OH-covered Cu2O(100) (5.6 bridging OH per nm²), a model for native Cu oxide, full inhibitor layer of acetic acid (bound by AcOH + OH* → C2H3O2* + H2O), 1.43 nm² slab cell, inhibitor loading 5.6 molecules/nm²
functional: r2SCAN+rVV10
⟨d(O–Cu)⟩ for bonds to the surface: 1.87 Å
mean Bader (QTAIM) charge of a molecule's largest adsorbed fragment: -0.66 e
μ_cell(inhibited) − μ_cell(uninhibited), positive for the positive end outward: -0.19 e Å

bare Cu(111), inhibitor layer of CF3COOH (bound by CF3COOH → C2O2F3* + ½ H2), 1.48 nm² cell, 0.7 molecules per nm²
functional: r2SCAN+rVV10
⟨d(O–Cu)⟩ for bonds to the surface: 1.99 Å
mean Bader (QTAIM) charge of a molecule's largest adsorbed fragment: -0.71 e
μ_cell(inhibited) − μ_cell(uninhibited), positive for the positive end outward: -0.29 e Å